First-principles data

wurtzite GaN with In on 16.7% of the cation sites, (0001) film at +2% biaxial strain, one quasi-random Ga40In8N48 cell by DFT (LDA) (remark: not checked against measurements) => static dielectric constant perpendicular to c at fixed strain 11.01, κ33 (static, fixed strain) 11.76
wurtzite GaN with Sc on 16.7% of the cation sites, (0001) film at -3% biaxial strain, one quasi-random Ga40Sc8N48 cell by r²SCAN+rVV10 (remark: not checked against measurements) => static dielectric constant perpendicular to c at fixed strain 9.59, κ33 (static, fixed strain) 10.90
Li/Si co-substituted wurtzite GaN with cation-site fractions of 8.33% Li and 16.7% Si, fully relaxed Ga₃₆Si₈Li₄N₄₈ supercell, one special quasi-random structure by hybrid DFT (HSE06) (remark: not checked against measurements) => static dielectric constant perpendicular to c at fixed strain 9.44, κ33 (static, fixed strain) 10.11
wurtzite-type Al₀.₆₇Sc₀.₃₃N with lanthanum substituted on 2.08% of the cation sites, fully relaxed Al₃₁Sc₁₆LaN₄₈ supercell, one special quasi-random structure by r²SCAN+rVV10 => static dielectric constant perpendicular to c at fixed strain 9.91, κ33 (static, fixed strain) 13.59